Calculated properties

At the r2SCAN+U level, CeCrSbO$_6$ [P$\bar{3}$1c] shows a formation energy from the elements of -2.55 eV per atom. At the r2SCAN+rVV10 level, Ga$_2$SbP [I$\bar{4}$2d] shows a formation energy from the elements of -0.32 eV per atom. According to r2SCAN, V4GaC2 [P63/mmc] has a formation energy from the elements of -0.58 eV per atom. According to HSE06, Ca$_2$SnO$_4$ [Pbca] has a formation energy from the elements of -2.49 eV per atom. According to rev-vdW-DF2, Bi$_2$SiTe$_4$ [R$\bar{3}$m] has a formation energy from the elements of -0.09 eV per atom. According to r2SCAN+rVV10, Ag$_2$ZnSnSeS$_3$ [Cm] has a formation energy from the elements of -0.45 eV per atom. According to r2SCAN+rVV10, Ag2HgSnSeS3 [P1] has a formation energy from the elements of -0.29 eV per atom. At the r2SCAN level, Ac$_4$InTe$_3$ [Cmmm] shows a formation energy from the elements of -1.49 eV per atom. According to r2SCAN, ZrAgCd [P6$_3$/mmc] has a formation energy from the elements of -0.07 eV per atom. At the r2SCAN+U level, Fe2GaO2(BO3) [Pbam] shows a formation energy from the elements of -2.04 eV per atom. According to r2SCAN, beta-CdP$_2$ [P4$_3$2$_1$2] has a formation energy from the elements of -0.20 eV per atom. According to r2SCAN+rVV10, Mg2(PO4)Cl [Pna21] has a formation energy from the elements of -2.77 eV per atom.